At the PBE level, Ba2CaTi3O9 [P4/mmm] (ε_biax = +0.5% in the (001) plane) shows a volume per atom of 12.7 Å³/atom.
At the MACE-MPA-0 (machine-learned potential) level, SrPbHfZrO6 [R3m] shows a volume per atom of 14.8 Å³/atom.